{"compound": "hexagonal PtTe₂", "space_group": "P6₃mc", "method": "r2SCAN+rVV10", "layer electron affinity [eV]": 4.12, "layer thickness between outermost nuclei [Å]": 2.81, "layer strain when freed [%]": -0.9, "layer spacing in the crystal [Å]": 5.72, "shortest contact between layers [Å]": 3.74}
{"compound": "C8H4O4Sn", "space_group": "C2", "method": "HSE", "calculated layer band gap [eV]": 3.47}
{"compound": "orthorhombic YNiGe (001) surface", "space_group": "Pnma", "system": "outermost layer Y, subsurface Y", "method": "r²SCAN", "work function [eV]": 2.76}
{"compound": "rhombohedral Sc₃In₃ZrSe₈", "space_group": "R-3m", "system": "Ni_Zr, in the growth that favours it most", "method": "r2SCAN+rVV10 with HSE06 band edges", "remark": "further charges may be stable", "formation energy with Fermi level in mid gap [eV]": 1.87}
{"compound": "SrCu₀.₂₆₇Ag₀.₇₃₃SF", "space_group": "P4/nmm", "system": "random mixed crystal", "method": "r²SCAN", "remark": "The cell didn't keep the structure that is given, since its atoms moved up to 1.4 Å from their sites, so its values are those of a distorted form", "energy of formation [eV per atom]": -2.28}
{"compound": "TiVMn2", "space_group": "P4/mmm", "system": "dilute Ca solute", "method": "r²SCAN", "remark": "it replaces Ti; with a chemical potential of -0.21 eV for the replaced atom", "heat of solution from its element [eV]": 2.83}
{"compound": "CuAu-type In₀.₅Ga₀.₅As", "system": "Si_Ga–Be_Ga complex, an ordered alloy", "method": "HSE", "remark": "Be_Ga–Si_Ga(0) can rearrange into a lower defect; shallow levels aren't counted", "only stable charge [e]": 0}
{"compound": "tetragonal Ca₂ZnN₂", "space_group": "I4/mmm", "system": "Mn_Zn", "method": "r2SCAN with HSE06 band edges", "remark": "further charges may be stable", "transition level above valence band (+1/0) [eV]": 0.43, "transition level below conduction band (+1/0) [eV]": 1.22, "transition level above valence band (0/-1) [eV]": 1.20, "transition level below conduction band (0/-1) [eV]": 0.45}
{"compound": "rhombohedral ZnInPS", "space_group": "R3m", "system": "Hᵢ", "method": "r2SCAN with HSE06 band edges", "transition level above valence band (+1/-1) [eV]": 1.09, "transition level below conduction band (+1/-1) [eV]": 0.60}
{"compound": "B2 SnTe (111) surface", "system": "outermost layer half a layer of Sn, subsurface Te", "method": "r2SCAN+rVV10", "work function [eV]": 4.70, "lab value": "SnTe (cubic, Fm-3m): work function 5.4 eV (298 K)"}
{"compound": "Heusler Pd₂TiIn", "system": "V_Ti×, Ti-rich", "method": "r²SCAN", "defect formation energy [eV]": 1.57}
{"compound": "hexagonal RbPbIO₆ (10-10) surface", "space_group": "P6₃22", "system": "outermost layer Pb (out of PbI), subsurface 2 O, 2 O, I (out of PbI) and 2 O, from the bulk band edges", "method": "HSE", "ionization potential [eV]": 7.06}
{"compound": "monoclinic ordered Ga₀.₇₅Al₀.₂₅N", "space_group": "Cm", "system": "Al_Ga, site 2a at 0 0 0, in the growth that favours it most", "method": "r2SCAN with HSE06 band edges", "formation energy with Fermi level at valence band top (charge 0) [eV]": -0.07}
{"compound": "BaSrSn", "space_group": "Pnma", "system": "(100) surface, ending in Ba over Sr, from the bulk band edges", "method": "r²SCAN", "electron affinity [eV]": 1.66}
{"compound": "monoclinic ordered SrTe₀.₇₅Se₀.₂₅ (10-1) surface", "space_group": "P2/c", "system": "outermost layer Sr₄Te₃Se, subsurface Sr₄Te₃Se, from the bulk band edges", "method": "r2SCAN+rVV10", "electron affinity [eV]": 2.53}
{"compound": "tetragonal La₃MoN₅ (100) surface", "space_group": "I4/mcm", "system": "outermost layer La, subsurface 2 N, from the bulk band edges", "method": "HSE", "ionization potential [eV]": 2.13}
{"compound": "cubic Ba₄TiP₄ (100) surface", "space_group": "P-43n", "system": "outermost layer 4 Ba (out of Ba₄P₂), subsurface 2 Ba, 2 P, 4 P and 3 Ti, from the bulk band edges", "method": "r2SCAN+rVV10", "electron affinity [eV]": 1.28}
{"compound": "cubic Gd₂V₂O₇ (331) surface", "space_group": "Fd-3m", "system": "outermost layer O, subsurface O, 2 Gd (out of Gd₃VO₄) and O and, on the other side, outermost layer GdVO₄ (out of Gd₃VO₄), subsurface 2 O", "method": "r²SCAN", "mean surface energy [J/m²]": 0.96, "mean tensile surface stress averaged over directions [N/m]": 1.0}
{"compound": "hexagonal Sc₃MnGa₃Ge₂", "space_group": "P-62m", "system": "V_Ga×, Ga-rich", "method": "r²SCAN", "remark": "ends as Mn on Ga's site beside a vacancy of Mn", "defect formation energy [eV]": 0.88}
{"compound": "BaS", "space_group": "Pm-3m", "system": "(211) surface, ending in half a plane of BaS over BaS", "method": "r2SCAN+rVV10", "surface energy [J/m²]": 0.61}
{"compound": "tetragonal BaMgBiF (102) surface", "space_group": "P4/nmm", "system": "outermost layer MgF, subsurface Bi, from the bulk band edges", "method": "HSE", "electron affinity [eV]": 2.31}
{"compound": "tetragonal Sc₂MgSi₂ (110) surface", "space_group": "P4/mbm", "system": "outermost layer half a layer of Mg, subsurface Sc", "method": "r²SCAN", "tensile surface stress averaged over directions [N/m]": 1.2}
{"compound": "rhombohedral YNi₃Al₉ (10-10) surface", "space_group": "R32", "system": "outermost layer Al, subsurface Y₂Ni₆Al₁₆", "method": "r²SCAN", "tensile surface stress averaged over directions [N/m]": 2.0}
{"compound": "monoclinic YIn₃S₆", "space_group": "P2₁/m", "system": "In_Y", "method": "r2SCAN with HSE06 band edges", "zero phonon line (hole capture at charge -1) [eV]": 1.47, "relaxation energy (hole capture at charge -1) [eV]": 0.32, "mean phonon energy (hole capture at charge -1) [meV]": 28, "lower bound on the Huang Rhys factor (hole capture at charge -1)": 11.5, "classical barrier to nonradiative capture (hole capture at charge -1) [eV]": 1.01, "emission peak if radiative (hole capture at charge -1) [eV]": 1.14}